When Zn on Si's site next to interstitial F in diamond cubic Si (Fd-3m) (charge 0, spin 1/2, about Cs symmetry, nucleus: Si with 4 Si at 2.35 to 2.36 Å, 6.09 Å from the atom with the most spin, mean of 2 alike) is calculated with PBEsol on HSE06 geometries, the Voronoi spin population of the atom is 0.024 electrons.